amorphous HfO2 with one added Hf atom, +4 charge state, average over supercells / HSE06 on r2SCAN geometries (remark: not checked against measurements; a learned potential made the glass; a lower path may be missing; the glass settles at the lowest site, which raises the barrier) / ΔE‡ for 10 Å migration from the lowest-energy site 5.16 eV
wurtzite-phase Al0.67Sc0.33N(0001) layer between two palladium (001) contacts held at the same potential, single-domain film of 8 cation layers, minority cations ordered in zigzag chains, sharp interfaces, fcc Pd electrodes strained to the film lattice / RPBE on r2SCAN+rVV10 geometries (remark: the same calculation in r2SCAN+rVV10 missed its lab check; the electrode is strained by up to 6.7%; an electrode reconstructed; includes any change in the interface's bonding) / change in electron Schottky barrier height on polarization reversal (P away from minus toward the electrode) 0.51 eV